Simulation summary

Tersoff (force field) gives zinc blende Si0.5Ge0.5 in F-43m an energy relative to the P4322 ordering of 1.483 meV atom⁻¹.